DFT results

Rb₄NaMn₃Br₁₂ (Im-3m, no. 229)
functional: HSE06
calculated band gap: 0.0 eV

ordered Hf₀.₇₅Zr₀.₂₅Ir₃ (P4/mmm, no. 123)
functional: r2SCAN
calculated band gap: 0.0 eV

orthorhombic rhenium hexafluoride
functional: r2SCAN+rVV10
calculated band gap: 0.3 eV

Cs2NaNdF6 (Fm-3m)
functional: HSE06
remark: 4f levels left out
calculated band gap: 9.0 eV